First-principles data

RPA+ on HSE06's orbitals predicts that P migration by the interstitial mechanism in HfO2 (polar orthorhombic, charge -1) (remark: this method missed its lab check) has a barrier height for migration in the [1 0 0] direction of 0.69 eV.